Calculated properties

compound & space group & method & splitting of the top two valence bands [eV] \\
\hline
orthorhombic SrLaAuTe$_2$Se & No. 63 & r2SCAN+rVV10 & 0.00 \\
C18H30Br2N6O8 & P-1 & r2SCAN+rVV10 & 0.00 \\
tetragonal CH$_{14}$CoN$_{11}$O$_7$ & No. 109 & r2SCAN+rVV10 & 0.00 \\
H2SeBr6 & C2/c & r2SCAN+rVV10 & 0.01 \\
trigonal RhSeCl & No. 156 & r2SCAN+rVV10 & 0.70 \\
C14H14ClN3O & P-1 & r2SCAN+rVV10 & 0.12 \\
monoclinic CuPO$_4$ & No. 14 & r2SCAN & 0.07 \\
rhombohedral Ba$_2$NdSbO$_6$ & No. 148 & r2SCAN & 0.00 \\
triclinic C$_{15}$H$_{18}$N$_2$O$_4$ & No. 2 & r2SCAN+rVV10 & 0.02 \\
monoclinic TlYBeF$_6$ & No. 11 & r2SCAN & 0.00 \\
monoclinic Ba$_2$NbO(PO$_4$)$_2$F & No. 4 & r2SCAN & 0.00 \\
CsAu(IO3)4 & C2 & r2SCAN & 0.01 \\
tetragonal Ho$_2$Ge$_2$O$_7$ & - & r2SCAN & 0.00 \\
monoclinic LiLuCl$_4$ & No. 13 & r2SCAN+rVV10 & 0.10 \\
C9H10ClNO2 & P-1 & r2SCAN+rVV10 & 0.09 \\
monoclinic Ho$_2$Te$_4$O$_{11}$ & No. 15 & r2SCAN & 0.14 \\
monoclinic AgHgI & No. 6 & r2SCAN+rVV10 & 0.57 \\
tetragonal Rb$_3$PtH$_5$ & No. 127 & r2SCAN & 0.47 \\
orthorhombic SrZn$_2$As$_2$ & No. 62 & r2SCAN & 0.00 \\
monoclinic RbSb$_3$Se$_5$ & No. 14 & r2SCAN+rVV10 & 0.00 \\
hexagonal Na$_3$P & - & r2SCAN & 0.00 \\
Li2PbSiSe4 & Cm & r2SCAN & 0.19 \\
orthorhombic Ba$_2$YScO$_5$ & No. 36 & r2SCAN & 0.00 \\
cubic Tl$_2$PbO$_4$ & No. 227 & r2SCAN & 0.00 \\